DFT results

formula  symmetry  method  result
PbBrCl$_{3}$  #14  r2SCAN+rVV10  computed E$_{gap}$ 2.23 eV
Ga$_{4}$As$_{3}$SCl  #31  DD-RSH-CAM with spin-orbit coupling  computed difference between the lowest direct and fundamental band gaps (E$_{dir}$ − E$_{g}$) in DD-RSH-CAM 0.00 eV
Cs$_{2}$GeSe$_{4}$  #12  r2SCAN+rVV10  largest principal effective mass of holes 15.24 mₑ; vertical energy spacing from the valence band edge to the next band below 0.50 eV; minimum energy separation to the next conduction band for states near the CBM 0.10 eV; minimum energy spacing between the highest and second-highest valence bands near the band edge 0.23 eV
CuAgI$_{2}$  #122  r2SCAN+D4  atomic volume 30.6 Å³/atom